Computed values

| crystal | symmetry | theory | result |
|---|---|---|---|
| Ir3Co | I4/mmm | r2SCAN | states at the Fermi level per eV per atom of its element (Co 3d) 0.91; states at the Fermi level per eV per atom of its element (Ir 5d) 0.59 |
| Rh6Zn5Sb | Immm | r2SCAN | states at the Fermi level per eV per atom of its element (Rh 4d) 0.46; states at the Fermi level per eV per atom of its element (Zn 3d) 0.012; states at the Fermi level per eV per atom of its element (Sb 5s) 0.029; states at the Fermi level per eV per atom of its element (Sb 5p) 0.15 |
| CuNi14Ta | P4/mmm | r2SCAN | states at the Fermi level per eV per atom of its element (Ta 5d) 0.48; states at the Fermi level per eV per atom of its element (Ni 3d) 1.12; states at the Fermi level per eV per atom of its element (Cu 3d) 0.30 |
| Ag5Ba | F-43m | r2SCAN | states at the Fermi level per eV per atom of its element (Ba 5d) 1.76; states at the Fermi level per eV per atom of its element (Ag 4d) 0.062 |
| InRh2CoB | P4/mmm | r2SCAN | states at the Fermi level per eV per atom of its element (Co 3d) 0.80; states at the Fermi level per eV per atom of its element (Rh 4d) 0.45; states at the Fermi level per eV per atom of its element (In 5s) 0.020; states at the Fermi level per eV per atom of its element (In 5p) 0.086; states at the Fermi level per eV per atom of its element (B 2p) 0.048 |
| Fe2NiIr | I4/mmm | r2SCAN | states at the Fermi level per eV per atom of its element (Fe 3d) 0.61; states at the Fermi level per eV per atom of its element (Ni 3d) 0.44; states at the Fermi level per eV per atom of its element (Ir 5d) 0.44 |
| Ca2LaAg2 | P4/mbm | r2SCAN | states at the Fermi level per eV per atom of its element (Ca 3d) 0.34; states at the Fermi level per eV per atom of its element (La 5d) 1.41; states at the Fermi level per eV per atom of its element (La 4f) 0.097; states at the Fermi level per eV per atom of its element (Ag 4d) 0.027 |
| Ag2RhLa8 | C2/m | r2SCAN | states at the Fermi level per eV per atom of its element (La 5d) 1.12; states at the Fermi level per eV per atom of its element (La 4f) 0.12; states at the Fermi level per eV per atom of its element (Rh 4d) 0.27; states at the Fermi level per eV per atom of its element (Ag 4d) 0.071 |
| PtCu3Zn4 | Pmma | r2SCAN | states at the Fermi level per eV per atom of its element (Pt 5d) 0.24; states at the Fermi level per eV per atom of its element (Cu 3d) 0.083; states at the Fermi level per eV per atom of its element (Zn 3d) 0.008 |
| Ni2CaB | P6222 | r2SCAN | states at the Fermi level per eV per atom of its element (Ca 3d) 0.20; states at the Fermi level per eV per atom of its element (Ni 3d) 0.53; states at the Fermi level per eV per atom of its element (B 2p) 0.43 |
| CsEuMgSe3 | Cmcm | r2SCAN+rVV10 | states at the Fermi level per eV per atom of its element (Eu 5d) 0.029; states at the Fermi level per eV per atom of its element (Eu 4f) 1.38; states at the Fermi level per eV per atom of its element (Se 4p) 0.33 |
| ThCr2Si2-type Pd2BaAs2 | I4/mmm | r2SCAN | states at the Fermi level per eV per atom of its element (Ba 5d) 0.34; states at the Fermi level per eV per atom of its element (Pd 4d) 0.36; states at the Fermi level per eV per atom of its element (As 4s) 0.040; states at the Fermi level per eV per atom of its element (As 4p) 0.43 |
| Y8GeBi3Te4 | R-3m | r2SCAN+rVV10 | states at the Fermi level per eV per atom of its element (Y 4d) 0.62; states at the Fermi level per eV per atom of its element (Ge 4s) 0.003; states at the Fermi level per eV per atom of its element (Ge 4p) 0.082; states at the Fermi level per eV per atom of its element (Bi 6s) 0.004; states at the Fermi level per eV per atom of its element (Bi 6p) 0.097; states at the Fermi level per eV per atom of its element (Te 5s) 0.005 |
| Rh3PtTe8 | C2/m | r2SCAN+rVV10 | states at the Fermi level per eV per atom of its element (Pt 5d) 0.11; states at the Fermi level per eV per atom of its element (Rh 4d) 0.29; states at the Fermi level per eV per atom of its element (Te 5s) 0.012; states at the Fermi level per eV per atom of its element (Te 5p) 0.46 |
| BaCaCuTe3 | Cmcm | r2SCAN+rVV10 | states at the Fermi level per eV per atom of its element (Ba 5d) 0.12; states at the Fermi level per eV per atom of its element (Ca 3d) 0.12; states at the Fermi level per eV per atom of its element (Cu 3d) 0.54; states at the Fermi level per eV per atom of its element (Te 5s) 0.006; states at the Fermi level per eV per atom of its element (Te 5p) 0.77 |
| Zn6RhY2 | P-3m1 | r2SCAN | states at the Fermi level per eV per atom of its element (Y 4d) 1.17; states at the Fermi level per eV per atom of its element (Rh 4d) 0.58; states at the Fermi level per eV per atom of its element (Zn 3d) 0.012 |
| UCuTlTe4 | P21/m | r2SCAN+rVV10 | states at the Fermi level per eV per atom of its element (Te 5p) 0.18 |
| ReErB4 | Pbam | r2SCAN | states at the Fermi level per eV per atom of its element (Er 5d) 0.25; states at the Fermi level per eV per atom of its element (Re 5d) 0.88; states at the Fermi level per eV per atom of its element (B 2p) 0.084 |
| In4Au4Ba3 | Immm | r2SCAN | states at the Fermi level per eV per atom of its element (Ba 5d) 0.53; states at the Fermi level per eV per atom of its element (Au 5d) 0.050; states at the Fermi level per eV per atom of its element (In 5s) 0.055; states at the Fermi level per eV per atom of its element (In 5p) 0.39 |
| RhGe4 | P3121 | r2SCAN | states at the Fermi level per eV per atom of its element (Rh 4d) 0.21; states at the Fermi level per eV per atom of its element (Ge 4s) 0.058; states at the Fermi level per eV per atom of its element (Ge 4p) 0.23 |
| AgPtSrBa | Amm2 | r2SCAN | states at the Fermi level per eV per atom of its element (Ba 5d) 0.56; states at the Fermi level per eV per atom of its element (Sr 4d) 0.37; states at the Fermi level per eV per atom of its element (Pt 5d) 0.13; states at the Fermi level per eV per atom of its element (Ag 4d) 0.020 |
| BiBa7S5 | Cmcm | r2SCAN+rVV10 | states at the Fermi level per eV per atom of its element (Ba 5d) 0.29; states at the Fermi level per eV per atom of its element (Bi 6s) 0.005; states at the Fermi level per eV per atom of its element (Bi 6p) 0.055; states at the Fermi level per eV per atom of its element (S 3p) 0.012 |
| AuPd6V2 | C2/m | r2SCAN | states at the Fermi level per eV per atom of its element (V 3d) 1.47; states at the Fermi level per eV per atom of its element (Pd 4d) 0.35; states at the Fermi level per eV per atom of its element (Au 5d) 0.11 |
| GaIrBa6 | Pm | r2SCAN | states at the Fermi level per eV per atom of its element (Ba 5d) 0.71; states at the Fermi level per eV per atom of its element (Ir 5d) 0.32; states at the Fermi level per eV per atom of its element (Ga 4s) 0.030; states at the Fermi level per eV per atom of its element (Ga 4p) 0.40 |
| Ca3Mg7Zn4 | C2/m | r2SCAN | states at the Fermi level per eV per atom of its element (Ca 3d) 0.81; states at the Fermi level per eV per atom of its element (Zn 3d) 0.005 |
| Sr2PdAu3Sb4 | P-4m2 | r2SCAN+rVV10 | states at the Fermi level per eV per atom of its element (Sr 4d) 0.24; states at the Fermi level per eV per atom of its element (Pd 4d) 0.32; states at the Fermi level per eV per atom of its element (Au 5d) 0.099; states at the Fermi level per eV per atom of its element (Sb 5s) 0.030; states at the Fermi level per eV per atom of its element (Sb 5p) 0.41 |
| Ir4La2GeSb3 | P-4m2 | r2SCAN | states at the Fermi level per eV per atom of its element (La 5d) 0.72; states at the Fermi level per eV per atom of its element (La 4f) 0.12; states at the Fermi level per eV per atom of its element (Ir 5d) 0.60; states at the Fermi level per eV per atom of its element (Ge 4s) 0.055; states at the Fermi level per eV per atom of its element (Ge 4p) 0.30; states at the Fermi level per eV per atom of its element (Sb 5s) 0.028 |
| In3PtTi12 | P4/mmm | r2SCAN | states at the Fermi level per eV per atom of its element (Ti 3d) 0.55; states at the Fermi level per eV per atom of its element (Pt 5d) 0.23; states at the Fermi level per eV per atom of its element (In 5s) 0.012; states at the Fermi level per eV per atom of its element (In 5p) 0.15 |
| Y3NbPd12 | P4/mmm | r2SCAN | states at the Fermi level per eV per atom of its element (Y 4d) 0.20; states at the Fermi level per eV per atom of its element (Nb 4d) 0.44; states at the Fermi level per eV per atom of its element (Pd 4d) 0.053 |
| Yb3Pt2Ga9 | Immm | r2SCAN | states at the Fermi level per eV per atom of its element (Yb 5d) 0.30; states at the Fermi level per eV per atom of its element (Yb 4f) 1.22; states at the Fermi level per eV per atom of its element (Pt 5d) 0.25; states at the Fermi level per eV per atom of its element (Ga 4s) 0.020; states at the Fermi level per eV per atom of its element (Ga 4p) 0.18 |
| Ir3RuZr4 | I4/mmm | r2SCAN | states at the Fermi level per eV per atom of its element (Zr 4d) 0.55; states at the Fermi level per eV per atom of its element (Ru 4d) 0.56; states at the Fermi level per eV per atom of its element (Ir 5d) 0.44 |
| MoW2TaB4 | Pmm2 | r2SCAN | states at the Fermi level per eV per atom of its element (Ta 5d) 0.47; states at the Fermi level per eV per atom of its element (W 5d) 0.55; states at the Fermi level per eV per atom of its element (Mo 4d) 0.64; states at the Fermi level per eV per atom of its element (B 2p) 0.080 |